{"formula": "In2Sc3GaN6", "sg": "Pm", "xc": "LDA", "electron band mass [m₀]": 0.25}
{"formula": "B19 TiPt", "case": "[010] axis strained by +4.5%, remaining dimensions unchanged", "xc": "r2SCAN", "density of electronic states g(E) within roughly 0.2 eV on either side of the Fermi level [states/eV per atom]": 1.008, "mean Fermi speed [10⁵ m/s]": 2.872, "strain energy [meV atom⁻¹]": 32.08, "σ (uniaxial, tension positive) [GPa]": 13.58}
{"formula": "Mn6ZnGeN2", "sg": "P4/mmm, no. 123", "xc": "r2SCAN", "remark": "doubtful", "volume per atom [A^3/atom]": 12.5}
{"formula": "TiRh7", "sg": "Fm-3m, no. 225", "case": "ε_biax = +1% in the (110) plane", "xc": "SevenNet-l3i5 (machine-learned potential)", "strain energy [meV atom⁻¹]": 3.627, "⟨σ_∥⟩ (tension positive) [GPa]": 4.014}
{"formula": "MgSc2GeN4", "sg": "I-42m, no. 121", "case": "uniaxial strain ∥ [100]: -1%", "xc": "LDA", "calculated minimum direct band gap [eV]": 2.977}
{"formula": "tetragonal CaTiO3", "sg": "I4/mcm, no. 140", "case": "under +1.5% shear between [100] and [001]", "xc": "rigid-ion Morse (force field)", "strain energy [meV atom⁻¹]": -1.317, "σ_shear [GPa]": 1.934}
{"formula": "Ba2BiNbO6", "sg": "I4/m, no. 87", "xc": "PBEsol", "E_form [eV/atom]": -2.60}
{"formula": "SeO", "sg": "Ama2, no. 40", "xc": "sX-LDA", "calculated minimum direct band gap [eV]": 0.987}
{"formula": "Lu2HfN2S2", "sg": "I4/mmm, no. 139", "case": "in the Ce2HfN2S2 lattice", "xc": "PBEsol", "calculated bandgap [eV]": 0.79}
{"formula": "Sc2In3Al2N7", "sg": "I4mm, no. 107", "xc": "r2SCAN", "volume per atom [A^3/atom]": 11.3}
{"formula": "WC", "sg": "P63/mmc", "xc": "RPA@r²SCAN", "relative total energy (P4/nmm phase taken as zero) [meV atom⁻¹]": -226.6}
{"formula": "Mg3ScTe4", "sg": "Cmmm, no. 65", "case": "in the Mg3YTe4 lattice", "xc": "PBEsol", "density of electronic states g(E) within roughly 0.2 eV on either side of the Fermi level [states/eV per atom]": 0.569}
{"formula": "LaRu2Ga", "sg": "Cmcm", "xc": "BLYP", "remark": "doubtful: it includes the strain energy of another functional's geometry", "E_form [eV/atom]": -0.30}
{"formula": "C12H10O2", "sg": "P2_1/c, no. 14", "xc": "HISS", "calculated bandgap [eV]": 3.71}
{"formula": "antifluorite Mg2Ge", "sg": "Fm-3m", "case": "+1% uniaxial strain along [001]", "xc": "mTASK", "strong-absorption edge at α = 10 × 10⁴ cm⁻¹ [eV]": 3.185, "spectral reflectance at 589 nm [%]": 29.00, "real refractive index (589 nm)": 3.334, "extinction coefficient at 589 nm": 0.000, "real refractive index (193 nm)": 0.976, "extinction coefficient at 193 nm": 2.576, "expt.": "unstrained Mg2Ge (Fm-3m): refractive index = 3.9 (at 550 nm, approximate value)"}
{"formula": "SnPb2Si13", "sg": "P-42m, no. 111", "case": "ε_biax = -1.2% in the (001) plane", "xc": "PBEsol", "calculated bandgap [eV]": 0.00}